DFT results

When the gas-phase dissociation SiH2(OMe) → SiH2 + OCH3 is calculated with CCSD(T)//ωB97X-D3(BJ) (remark: not checked against measurements), the bond dissociation energy at 0 K is 3.72 eV.